## the reaction SiF4* → SiF3* + F* on Mo(111)
harmonic transition-state theory on rev-vdW-DF2 results
remark: this method missed its lab check on barriers; DFT didn't follow the whole path
log10(k_f/s⁻¹) at 200 °C: 11.5
log10(k_f/s⁻¹) at 300 °C: 11.6
log10(k_f/s⁻¹) at 400 °C: 11.7
log10 k_b (s⁻¹ per site, unit coverages) at 300 °C: -1.7
base-10 logarithm of the reactive sticking coefficient at 300 °C: -0.8

## conversion of the ring species cyclo[C(CHCH2)CHCHCHCHCH]* to cyclo[C(CHCH)CHCHCHCHCH]* with release of H* onto Ru(10-11)
harmonic transition-state theory on rev-vdW-DF2 results
remark: this method missed its lab check on barriers
log10(k_f/s⁻¹) at 200 °C: 9.8
log10(k_f/s⁻¹) at 300 °C: 10.4
log10(k_f/s⁻¹) at 400 °C: 10.8
log10 k_b (s⁻¹ per site, unit coverages) at 300 °C: 7.5
base-10 logarithm of the reactive sticking coefficient at 300 °C: 0.0